First-principles data

| compound | symmetry | system | functional | remark | result |
|---|---|---|---|---|---|
| Si dangling bond with two N and one O back bonds near the Si(001)/Si2N2O interface | - | 3.4 Å into the amorphous Si2N2O from interface 2, total charge 0, reaction: Si-H + HF → Si-F + H2 | HSE06 + transition-state theory with a kT/h prefactor | one path at one site in one model; not checked against measurements | log10 of the zero-point-corrected reverse rate per second (at 125 °C) -16.3; log10 of the zero-point-corrected reverse rate per second (at 400 °C) -4.1 |
| amorphous In-Ga-Zn oxide (In:Ga:Zn = 4:2:3) | - | O atom (neighbours In at 2.09 Å (which has 5 O), In at 2.12 Å (5 O), In at 2.20 Å (6 O); H at 2.30 Å; 2.3 Å from the defect) at interstitial H (charge -1; as H on metal; nearest metals Zn at 1.6 Å, In at 1.9 Å, In at 2.4 Å, In at 3.1 Å and In at 3.2 Å) | LAK on r2SCAN geometries | such values missed their lab check; a learned potential made the glass; usually not the lowest form at this charge; includes a lasting rearrangement of the glass | quadrupole coupling C_Q of ¹⁷O 5.01 MHz; field-gradient asymmetry η 0.45 |
| gaseous GeCl2(PMe3) | - | name: dichloro(trimethylphosphine)germanium | ωB97M-V without VV10//ωB97X-D3(BJ) | not checked against measurements | mean static electronic polarizability 19.1 Å³ |
| reaction MoO(acac)2(OH)* → MoO(acac)2* + OH* on Mo(110) | - | acac: acetylacetonate | harmonic transition-state theory on rev-vdW-DF2 | this method missed its lab check on barriers | log10 of the forward rate constant in s⁻¹ (200 °C) 5.3; log10 of the forward rate constant in s⁻¹ (300 °C) 6.8; log10 of the forward rate constant in s⁻¹ (400 °C) 7.8; log10 of the backward rate constant in s⁻¹ (300 °C, per site at unit coverages) 1.2 |
| a-SiO2 with a surface OH coverage of 4.1 per nm² | - | MoO2Cl2 adsorbed on a full inhibitor layer of methanesulfonic acid (bound by MeSO3H + OH* → CH3SO3* + H2O; 3.4 per nm²), less one molecule per cell,, 1.45 nm² of surface per supercell | r2SCAN+rVV10 | one patch of a glass that a learned potential made; the slab has a lower form | shortest distance from the molecule's Mo to an inhibitor's O 3.03 Å; height of the precursor's Mo above the undisturbed layer's top heavy atom -0.4 Å; net Bader charge of the adsorbed molecule 0.00 e |
| m-ZrO2 | - | Ge(Zr), total magnetic moment 0 μB for q = 0 and 1 μB for q = -1 | r2SCAN | one charge is never the lowest (negative U); the host also self-traps holes; such energies were too low in their lab check | vertical emission energy if radiative (hole capture at charge -1) 1.51 eV |
| bismuth-doped SiGe (F-43m) with a dopant concentration of 2.2×10²⁰ atoms/cm³ (0.926% of the silicon replaced) | - | atomically ordered alloy, neutral dopants on a regular lattice, r2SCAN cell of the dopant-free crystal, SOC off | TASK on r2SCAN geometries | the same calculation in HSE06 missed its lab check | calculated change in the band gap on doping (between the host-like band edges) -0.027 eV |
| gas-phase ion-pair formation e⁻ + SiMe3(NH2) → SiMe2(NH2)⁺ + CH3⁻ + e⁻ | - | - | B2GP-PLYP-D3(BJ)//ωB97X-D3(BJ) | not checked against measurements | thermochemical threshold energy at 0 K 9.48 eV |
| the gas-phase ion-pair formation e⁻ + isoprene → CH3C(CH2)CCH2⁺ + H⁻ + e⁻ | - | parent molecule: 2-methyl-1,3-butadiene | PBE0-D3(BJ)//ωB97X-D3(BJ) | not checked against measurements | thermochemical threshold energy at 0 K 10.84 eV |
| gaseous Ru(SiH2CH3)Cp(CO)2 | - | - | ωB97X-D3(BJ) | - | dipole moment 3.21 D |
| Nb | Im-3m | O(i), lowest-energy site, O coordinated by 6 Nb, relative to gas-phase O2 | r2SCAN | this method missed its lab check on heats of solution | solution energy (without zero-point energy) -4.33 eV; solution energy (with zero-point energy) -4.30 eV |
| amorphous HfO2, initial OH coverage 6.7 nm⁻², adsorbed HCl amount 0.8 nm⁻² | - | removal of one surface atom as H2O(g), periodic surface cell, 1.20 nm² in area | r2SCAN+rVV10 | not checked against measurements; a rebuilt layer, which a real surface needn't reach; an upper bound; one patch of a glass that a learned potential made | removal energy (at the easiest site found, with any ligands taken from the surface) 1.60 eV |